Computed values

a-SiO2 with 4.1 F atoms/nm², etch step (*O)SiF3 + HF(g) + NH3(g) → *OH + NH3(g) + SiF4(g) (HF breaking the last Si-O back bond, with NH3 as the proton's relay; once the site has reacted with 2 HF), initial d(Si-F) = 1.56, 1.57, 1.57 Å and d(Si-O) = 1.60 Å at the reacting Si, 1.60 Å bond broken, cell area 1.45 nm²
functional: rev-vdW-DF2//r²SCAN+rVV10
remark: r2SCAN+rVV10 missed its lab check on barriers; a barrierless path may exist; a higher saddle may lie on the way; one patch of a glass that a learned potential made; one site of one small amorphous model; the saddle covers only a later part of the step; the saddle covers only part of the step; the surface is metastable, as it has a lower form
backward barrier from the surface-bound products: 0.07 eV

clean GaN(0001)-(2×2) with Ga adatoms, reaction Al(CH3)3(g) → Al(CH3)2* + CH3* (dissociative adsorption; Al(CH3)2 goes to the Ga rest atom and CH3 to the Ga adatom) at an adatom and the nearest rest atom (bare Ga and bare Ga), 1.05 nm² supercell
functional: HSE06-D3(BJ)//r²SCAN+rVV10
remark: r2SCAN+rVV10 missed its lab check on barriers; a higher saddle may lie on the way; the saddle covers only a later part of the step; the saddle covers only part of the step
backward reaction barrier: 0.34 eV